Crystal, Symmetry, Case, Functional, Remark, Result
"Si2H6 adsorbed on fluorinated monoclinic ZrO2(-111), with 18.0 F per nm²", -, "coverage 0.75 per nm², intact", r²SCAN+rVV10, "the surface is metastable, as it has a lower form", shortest bond from adsorbate H to surface Zr 2.31 Å; largest change in Si-H bond length on adsorption 0.015 Å; largest change in Si-Si bond length on adsorption 0.002 Å
gas-phase dissociation Ir(MeCp) → Ir + MeCp, -, -, PBE0-D3(BJ)//ωB97X-D3(BJ), "not checked against measurements; includes a large, rough spin-orbit shift", bond dissociation energy at 0 K 2.84 eV
9R Li, -, r2SCAN lattice parameters and atomic positions, HSE06 + Boltzmann transport with a constant relaxation time, the same calculation in r2SCAN missed its lab check on Hall coefficients for a constant mean free path, ordinary weak-field Hall coefficient at 295 K (negative if electron-like) (field along a) -1.33 ×10⁻¹⁰ m³/C; ordinary weak-field Hall coefficient at 295 K (negative if electron-like) (field along c) -1.18 ×10⁻¹⁰ m³/C; ordinary weak-field Hall coefficient at 295 K (negative if electron-like) (averaged over directions) -1.28 ×10⁻¹⁰ m³/C
NiSi2, Fm-3m, "phosphorus atoms randomly occupying silicon lattice sites, 12.1 defects per 100 lattice sites, i.e. 18% of the Si sublattice, static lattice, directionally averaged", LDA + Kubo-Greenwood on PBEsol geometries, not checked against measurements, residual resistivity 44.7 μΩ cm; residual resistivity per defect concentration 3.7 μΩ cm per % of sites